When a C atom (in C5H12CuNO; bonded to H, O and 2 C) of the adsorbed product of the step O-H* + Cu(dmap)2 → O-Cu(dmap)* + Hdmap (dmap = 1-dimethylamino-2-propoxo) on α-cristobalite SiO2(101) with 4.9 single silanols per nm² (coverage 0.61 per nm²) is calculated with r²SCAN ΔSCF on r²SCAN+rVV10 geometries (remark: not checked against measurements; the product may have lower forms), the C 1s core-level shift with respect to C bound to 4 H atoms in gaseous CH4 is 1.55 eV, the initial-state component of the C 1s binding energy shift with respect to C coordinated by 4 H atoms in gaseous CH4 is 3.19 eV and the final-state relaxation contribution to the C 1s chemical shift from carbon bonded to 4 hydrogen atoms in the free CH4 molecule is -1.64 eV.
We ran HSE06 ΔSCF on r²SCAN+rVV10 geometries on a C atom (bonded to 3 H and N; one of 4 alike) of intact adsorbed W(NtBu)2(NMe2)2 on hydroxylated monoclinic HfO2(-111), with 2.3 terminal OH and 2.3 bridging OH per nm² (coverage 0.57 per nm²) (remark: not checked against measurements; at best metastable, as a reacted form is lower) and found that its shift in C 1s binding energy relative to C bonded to 3 H and N in gaseous BTBMW is -1.01 eV.
When a C atom (in a molecule with no bond to the surface; bonded to 3 H and N; one of 10 alike) of intact adsorbed Ta(NMe2)5 on H-terminated Si(100)-(2×1) (one H per dimer atom) (coverage 0.85 per nm²) is calculated with r²SCAN ΔSCF on r²SCAN+rVV10 geometries (remark: not checked against measurements), the core-level C 1s binding-energy shift relative to C bonded to 3 H and N in gaseous Ta(NMe2)5 is -0.93 eV, the initial-state part of the C 1s shift (relative to C bonded to 3 H and N in gaseous Ta(NMe2)5) is 0.15 eV and the final-state (screening) part of the C 1s shift (relative to C bonded to 3 H and N in gaseous Ta(NMe2)5) is -1.08 eV.
When a C atom (in CH3; bonded to 3 H, and to Ru of the surface) of reacted ZnMe2 (split into CH3Zn (on Ru) and CH3 (on Ru)) on Ru(0001), with a quarter layer of O in hcp hollows (2×2) (coverage 0.99 per nm²) is calculated with PBEsol ΔSCF on r²SCAN+rVV10 geometries (remark: not checked against measurements; other products may be lower), the ΔBE(C 1s) + Φ(adsorbate-free surface), relative to C coordinated to 3 H and one Zn in gaseous ZnMe2 is -1.92 eV.
We ran HSE06 ΔSCF on r²SCAN+rVV10 geometries on a C atom (bonded to 2 H, O and C) of intact adsorbed EtOH on clean surface of Al2O3 in the amorphous phase (coverage 0.90 per nm²) (remark: not checked against measurements; one small patch, and a learned potential made the glass; at best metastable, as a reacted form is lower) and found that its shift in C 1s binding energy relative to C bonded to 2 H, O and C in gas-phase ethanol is 0.99 eV.